DFT results

rev-vdW-DF2 predicts that solid Mn(C13H23)2 (C13H23 has SMILES C=C(C=C([CH2-])C(C)(C)C)C(C)(C)C) (crystalline molecular solid, C2/c symmetry, primitive-cell Z = 4) has a mean Mn-C bond length of 2.245 Å, a shortest intermolecular C···H distance of 2.68 Å, a shortest intermolecular H···H distance of 2.21 Å and a shortest intermolecular C···C distance of 3.49 Å.